Simulation summary

Compound & Symmetry & Method & Result \\
\hline
Ag3As11 & Cm & r²SCAN+rVV10 & hydrostatic pressure coefficient of the energy gap 2.8 meV/GPa; calculated hydrostatic deformation potential of the gap (dE_g/dlnV) -0.13 eV; calculated dE_g^dir/d ln V -0.76 eV; bulk modulus (K) 45.0 GPa \\
MgNiGe$_{2}$O$_{6}$ & C2/c & r²SCAN+U & hydrostatic pressure coefficient of the energy gap 4.3 meV/GPa; calculated hydrostatic deformation potential of the gap (dE_g/dlnV) -0.52 eV; calculated dE_g^dir/d ln V -0.50 eV; normalized volume derivative of the magnetic moment, (V/M)(dM/dV) 0.01; bulk modulus (K) 121 GPa \\